Calculated properties

LDA run on ordered Sb₂Te₂.₅Se₀.₅ (Cm), (010) slab, film thickness 4.2 Å (remark: doubtful: it includes the strain energy of another functional's geometry) finished: E_surf = 0.41 J/m2
PBEsol run on alpha-Bi, (11-20) slab, film thickness 11.4 Å finished: E_surf = 0.47 J/m2 [measured: Bi (phase not stated): mean surface energy 0.55 J/m² (523 K)]
PET-MAD-S 1.6 (machine-learned potential) run on zinc-blende InSb, (110) slab, film thickness 13.8 Å finished: E_surf = 0.47 J/m2
PBE run on Si₂CGe (R3m), (11-20) slab, film thickness 6.9 Å finished: E_surf = 0.54 J/m2
PBEsol run on BiCuAu (P4/nmm), (100) slab, film thickness 6.3 Å finished: E_surf = 0.85 J/m2
PET-OMAD-S (machine-learned potential) run on Ba2N (R-3m), (11-20) surface, 6.0 Å film finished: E_surf = 0.30 J/m2
PET-MAD-S 1.6 (machine-learned potential) run on ordered PtGe₀.₅Si₀.₅ (P2₁), (001) slab, film thickness 10.9 Å (remark: doubtful) finished: E_surf = 0.85 J/m2
MACE-MPA-0 (machine-learned potential) run on MnS₂ (Pa-3), (001) slab, film thickness 5.4 Å finished: E_surf = 0.67 J/m2